formula & space group & case & theory & remark & result \\
\hline
iron difluoride (FeF2) & C2/m & (1 1 0) facet, 9.2-Å-thick slab & WC & not the ground state & net magnetic moment 1.33 μB/atom \\
PuAl2 & Fd-3m & - & AM05 & - & largest spin moment on one atom 4.978 μB \\
Mg2Ir3Sb & P-3m1 & (10-10) facet, 7.7-Å-thick slab & PBEsol & - & work function 4.23 eV \\
La2PdAs2 & P63/mmc & neutral As-on-Pd antisite, 30-atom cell & r2SCAN & - & mean outward shift of the defect site's first shell of neighbours 0.181 Å; largest shift of a host atom 0.181 Å \\